- YPtAl (space group P21/m): r2SCAN ωp 2.94 eV, rms band velocity at the Fermi level 3.48 ×10⁵ m/s, ρλ 21.0 ×10⁻¹⁶ Ω m², ħω_p,min 1.94 eV, ωp,max 4.14 eV, ρλ product along the best axis 10.7 ×10⁻¹⁶ Ω m²